Simulation summary

Within rev-vdW-DF2 with spin-orbit coupling, monolayer GaS on a polar monolayer of α-In2Se3-type Ga2Te3 (2×2 on √3×√3 cells, rotated by 30°, the polar layer strained to fit, the polar layer's dipole away from GaS, which lies on its sixfold side) (remark: not checked against measurements; rough, as the gap is nearly or fully closed) is found to have a conduction band offset (GaS's edge minus the polar layer's) of 1.114 eV and a conduction band edge of GaS relative to the vacuum below the polar layer of -3.309 eV.
Within G0W0@ωB97X-D3(BJ)//ωB97X-D3(BJ), gaseous PCl2(OEt) (name: dichloro(ethoxy)phosphine) is found to have a binding energy of occupied level 7 (counted from the highest, with levels of like energy grouped) of 13.9 eV, a binding energy of occupied level 8 (counted from the highest, with levels of like energy grouped) of 14.5 eV, a binding energy of occupied level 9 (counted from the highest, with levels of like energy grouped) of 15.0 eV, a binding energy of occupied level 10 (counted from the highest, with levels of like energy grouped) of 15.6 eV, a binding energy of occupied level 11 (counted from the highest, with levels of like energy grouped) of 16.9 eV and a binding energy of occupied level 12 (counted from the highest, with levels of like energy grouped) of 17.1 eV.
Within rev-vdW-DF2, an ordered monolayer of the phosphonic acid C11H25O4P (R-PO(OH)2 → RPO3H* + ½ H2, R = 11-hydroxyundecyl) on bare Rh(111) (4.6 molecules per nm², 2 per cell) (remark: not checked against measurements) is found to have a reaction energy per molecule (from the uncoated surface and the gas, negative if favourable) of -2.41 eV, a reaction energy per area (from the uncoated surface and the gas, negative if favourable) of -11.1 eV/nm² and a work function of the uncoated surface of 5.46 eV.
The Zr–Y complex (Zr_Hf–Y_Hf) in monoclinic hafnium oxide (charge 0, spin 1/2, about C1 symmetry, nucleus: Hf with 7 O at 2.05 to 2.18 Å, 2.16 Å from the atom with the most spin) was studied in r2SCAN on HSE06 geometries (remark: the isotropic part lacks core polarization), where its isotropic ¹⁷⁷Hf hyperfine coupling a equals -16.3 MHz and its axial ¹⁷⁷Hf hyperfine coupling b (A∥ = a + 2b) equals -0.51 MHz.
Within PBEsol on HSE06 geometries, interstitial C (C_i) in monoclinic gallium oxide (charge +1, spin 1/2, about C1 symmetry, nucleus: C with 2 O at 1.34 to 1.40 Å and 1 Ga at 1.89 Å, part of the defect and with the most spin) (remark: this charge is never the stable one) is found to have an isotropic ¹³C hyperfine coupling a of 76.9 MHz, an axial ¹³C hyperfine coupling b (A∥ = a + 2b) of 64.7 MHz and a net spin on the atom (in its Voronoi cell) of 0.580 electrons.
Within TASK on r2SCAN geometries, 4H-SiC (P63mc) with Be on 6.25% of the C sites (3.0×10²¹ cm⁻³) (periodic array of neutral dopants, site beside 4 Si (quasi-cubic), at the undoped r2SCAN lattice, site symmetry 3m, no spin-orbit coupling) (remark: not checked against measurements; another form is close in energy, and other methods may prefer it; one dopant per cell can't show mixed charge states) is found to have a number of free carriers per dopant in the host's bands of 0.00.
The reaction O-H* + GaCl3 → O-GaCl2* + HCl (first ligand exchange) on α-cristobalite SiO2(101) surface with 4.9 single silanol groups/nm² (periodic cell with a 1.63 nm² cross section) was studied in r2SCAN+rVV10, where its theoretical gap of the thin slab with its surface states (before the step) equals 6.71 eV, its theoretical gap of the thin slab with its surface states (at the transition state) equals 5.33 eV and its theoretical gap of the thin slab with its surface states (after the step, with any gaseous product gone) equals 6.19 eV.
Within DFT-r2SCAN, polar o-phase ZrO2 (Pca21, No. 29) with anion-site fractions of 3.12% N and 3.12% H (Zr32O60N2H2 cell relaxed to zero stress, spatially uniform P reversal passing through the tetragonal configuration) (remark: not checked against measurements) is found to have a switching barrier of 35.3 meV per formula unit, an energy of the reversed state relative to the start, with the dopants left in place of 0.0 meV per formula unit and a spontaneous polarization (half the charge switched along c) of 48.9 μC/cm².